Computed values

| crystal | space group | case | theory | remark | result |
|---|---|---|---|---|---|
| CdTe (cadmium(II) telluride) | I-4m2 | Ag$_{\mathrm{Cd}}$, under +0.75% of biaxial strain in the (001) plane, 1 in 16 | MACE-MPA-0+D3(BJ) (machine-learned potential) | doubtful | ΔE$_{sub}$ 0.64 eV |
| Th$_3$Y | Pm-3m | - | r2SCAN+D3(BJ) | - | mean atomic volume 31.8 Å^3/atom |
| Si8GeC3 | Pm | - | PBEsol | - | mass density 3.050 g/cm^3; mean nearest-neighbour distance 1.983 angstrom; unit-cell parameter a 7.352 angstrom; length of lattice vector b 3.133 angstrom; lattice constant c 8.229 angstrom; conventional unit cell angle β 106.7 degrees |
| YCBr | C2/m | ultrathin sheet, 1 layer | LDA | - | N(E) within ~0.2 eV of E$_F$ 0.267 states/eV per atom |
| ZnLi$_2$Ge | F-43m | (110) surface plane, 4.3 Å film | PBEsol | - | work function Φ 3.19 eV |
| CdI2-type platinum(IV) selenide | - | - | PET-OMAD-S (machine-learned potential) | doubtful: it includes the strain energy of another functional's geometry | formation enthalpy -0.41 eV/atom |
| SnGeO4 | I-4m2 | (100) surface, 5.9 Å film | PBEsol | - | electron affinity 5.03 eV |
| Ta$_3$ZrC$_4$ | P2$_1$/m | - | PBE | - | formation enthalpy -0.75 eV/atom |